Computed values

Calculations on NbWS₂Se₂ in P-6m2, No. 187 with PBE+D3(BJ) yield a near-Fermi-level density of states (DOS, window half-width ≈ 0.4 eV) of 0.420 states/eV per atom. Calculations on Ti2MoNiSi4 in Pm with GGA-PBE yield a near-Fermi-level density of states (DOS, window half-width ≈ 0.4 eV) of 0.479 states/eV per atom. Calculations on a Pb substitutional on In (Pb_{In}) (next to 6 Te) in tetraindium tritelluride in R-3m, No. 166 (site fraction 1/16) with r²SCAN yield a near-Fermi-level density of states (DOS, window half-width ≈ 0.4 eV) of 0.389 states/eV per atom. With r²SCAN, we obtain for Si3CGe2 in P3m1 a near-Fermi-level density of states (DOS, window half-width ≈ 0.4 eV) of 0.106 states/eV per atom. With GGA-PBEsol, we obtain for a Zn substitutional on Al (Zn_{Al}) (site 1 of 2) in D022 tantalum trialuminide in I4/mmm, No. 139 (3.7% Zn-doped) a near-Fermi-level density of states (DOS, window half-width ≈ 0.4 eV) of 0.194 states/eV per atom. With LDA, we obtain for a Sb substitutional on S (Sb_{S}) in PtSTe in P3m1, No. 156 (25% Sb-doped) a near-Fermi-level density of states (DOS, window half-width ≈ 0.4 eV) of 0.305 states/eV per atom. With AM05, we obtain for Hf substituting for Zr in ZrAl3 in C2/m (1 in 8) a near-Fermi-level density of states (DOS, window half-width ≈ 0.4 eV) of 0.267 states/eV per atom. Calculations on the Mn-Pt-Ni compound Mn₂Pt₃Ni₃ in P4mm, No. 99 with r²SCAN yield a near-Fermi-level density of states (DOS, window half-width ≈ 0.4 eV) of 0.590 states/eV per atom, a spin polarization ratio near the Fermi energy of -16.78 % and a maximum local spin moment of 3.808 μB. Calculations on Ti4C3N in R-3m with GGA-PBEsol yield a near-Fermi-level density of states (DOS, window half-width ≈ 0.4 eV) of 0.219 states/eV per atom. With GGA-PBEsol, we obtain for Al substituting for Pt in FePtNi6 in P4/mmm (1 in 4) a near-Fermi-level density of states (DOS, window half-width ≈ 0.4 eV) of 1.131 states/eV per atom, a spin polarization ratio near the Fermi energy of -45.85 %, a net μ_spin per cell of 25.19 μB and a maximum local spin moment of 2.835 μB. Calculations on a Mo substitutional on Ti (Mo_{Ti}) in Ti₂CGe MAX phase (site fraction 1/16) with vdW-DF-C09 yield a near-Fermi-level density of states (DOS, window half-width ≈ 0.4 eV) of 0.442 states/eV per atom. With GGA-PBEsol, we obtain for a neutral C monovacancy (V_{C}) (next to 3 Si and 1 Ta) in TaSiC₂ in R3m, No. 160 (supercell size: 28 atoms) a near-Fermi-level density of states (DOS, window half-width ≈ 0.4 eV) of 0.358 states/eV per atom. Calculations on the Ag-Ni-Cd-Sn compound Ag₂Ni₂Cd₃Sn₃ in Pm, No. 6 with r²SCAN yield a near-Fermi-level density of states (DOS, window half-width ≈ 0.4 eV) of 0.316 states/eV per atom. Calculations on ordered Si₀.₅Ge₀.₁₂₅Sn₀.₃₇₅ in P2, No. 3 with GGA-PBEsol yield a near-Fermi-level density of states (DOS, window half-width ≈ 0.4 eV) of 0.076 states/eV per atom. With WC, we obtain for a B substitutional on N (B_{N}) (site 1 of 2) in Ti₃CN₂ in P2₁/m, No. 11 (12.5% B-doped) a near-Fermi-level density of states (DOS, window half-width ≈ 0.4 eV) of 0.306 states/eV per atom. Calculations on a N substitutional on C (N_{C}) (next to 4 Si) in WSiC₂ in P3m1, No. 156 (ε_biaxial = -0.5%, strain plane (0001) in the ordered-cell basis, doping level 1/16) with GGA-PBEsol yield a near-Fermi-level density of states (DOS, window half-width ≈ 0.4 eV) of 0.351 states/eV per atom.